crystal & case & functional & remark & optical effective mass change with SOC relative to the value without SOC (undoped host, rigid bands, equal electron count) [%] \\
\hline
heavily bismuth-doped Si₃Ge (P-4m2) with 12.5% germanium-site substitution (1.5×10²¹ cm⁻³) & ordered alloy, neutral dopants in a periodic supercell, undoped r2SCAN lattice parameters & DFT-r2SCAN & the same calculation in HSE06 missed its lab check & 0.0 \\